Calculated properties

At the r2SCAN+rVV10 level, LaZnCl5 (C2/c) shows an electrons per atom (filled shells, La 5d) of 1.5, an electrons per atom (filled shells, La 4f) of 0.2, a band centre from the valence band top (filled shells, La 4f) of -0.73 eV, an electrons per atom (filled shells, Zn 3d) of 10, a band centre from the valence band top (filled shells, Zn 3d) of -4.67 eV and an electrons per atom (filled shells, Cl 3p) of 5.5.

According to r²SCAN, La₃Ru₂Sn₃ (C2/m, monoclinic) has an electrons per atom (filled shells, La 5d) of 2.1, a band centre from the Fermi level (filled shells, La 5d) of -2.33 eV, an electrons per atom (filled shells, La 4f) of 0.2, a band centre from the Fermi level (filled shells, La 4f) of -1.43 eV, an electrons per atom (filled shells, Ru 4d) of 7.4 and a band centre from the Fermi level (filled shells, Ru 4d) of -2.11 eV.

At the HSE level, CePdPb (P6̄2m, hexagonal) shows a calculated band gap of 0.0 eV.

According to r²SCAN, Sr₃CaZn₈ (R3m, rhombohedral) has a formation energy of -0.2 eV/atom.